Calculated properties

DFT (PBEsol) gives Hf1 N4 Nb2 Ta1 [Pmm2] (on the lattice of TaNb2VN4) a D(E) averaged from about 0.2 eV below to about 0.2 eV above E$_{F}$ of 0.341 states/eV per atom.